First-principles data

near-interfacial H_i defect in the SiO2-on-Si(001) structure (model #2), Δz = 7.3 Å into Si from interface 1, 2 Si bonded in the +1 state, 1 Si in the -1 state by HSE06 (remark: one site in one model; a metastable level; this method missed its lab check) → energy level above the valence band of silicon for a vertical change of charge state from +1 to 0 1.04 eV, reorganization energy in the final charge state, q = +1 → 0 0.09 eV, energy level above the valence band of silicon for a vertical change of charge state from 0 to +1 0.87 eV, reorganization energy in the final charge state, q = 0 → +1 0.08 eV, 1D configuration coordinate offset ΔQ, charge states +1/0 1.3 amu^½ Å